Simulation summary

With hybrid DFT (HSE06), we obtain for orthorhombic Al3NiRh2Ti2Hf (Amm2) a formation energy of -0.86 eV/atom.

Calculations on trigonal MgBaS2O8 (P-3m1) with hybrid DFT (HSE06) yield a formation energy of -2.28 eV/atom.

Calculations on cubic Rh3NiRu4P4 (P-43m) with r2SCAN+rVV10 yield a formation energy of -0.57 eV/atom.

Calculations on tetragonal Co2SrAs2 (I4/mmm) with SevenNet-l3i5 (machine-learned potential) yield a formation energy of -0.64 eV/atom.

With PET-OMAD-S (machine-learned potential), we obtain for cubic CuPtY2 (Fm-3m) a formation energy of -0.75 eV/atom.

With PBEsol+D3, we obtain for tetragonal In2CuAgSe4 (I-42m) (remark: doubtful: it includes the strain energy of another functional's geometry) a formation energy of -0.38 eV/atom.

Calculations on trigonal Mo2WTaC4 (P3m1) with DFT (r2SCAN) yield a formation energy of -0.24 eV/atom.

With hybrid DFT (HSE06), we obtain for orthorhombic Mn6V3Nb2Ta (Cmmm) a formation energy of 0.50 eV/atom.

With hybrid DFT (HSE06), we obtain for monoclinic AgBaSbSe3 (P2_1/m) (remark: doubtful: it includes the strain energy of another functional's geometry) a formation energy of -0.92 eV/atom.

With DFT (PBEsol), we obtain for rhombohedral NiGeO3 (R3c) (remark: not the ground state) a formation energy of -1.26 eV/atom.

With DFT (r2SCAN), we obtain for CdZn5Se3Te3 (P3m1) a formation energy of -0.65 eV/atom.

With DFT (r2SCAN), we obtain for rhombohedral Bi2BaB2O7 (R32) a formation energy of -2.15 eV/atom.

With BLYP+SOC, we obtain for rhombohedral PtPb4S4Se (R-3m) (remark: doubtful: it includes the strain energy of another functional's geometry) a formation energy of -0.25 eV/atom.

With rMS-RPBEl, we obtain for cubic ZnNaCs2F6 (Fm-3m) a formation energy of -2.22 eV/atom.

Calculations on CdP2 (P63/mmc) with BEEF-vdW yield a formation energy of 0.05 eV/atom.

With SevenNet-l3i5 (machine-learned potential), we obtain for Mg2NiN2 (C2/m) a formation energy of -0.42 eV/atom.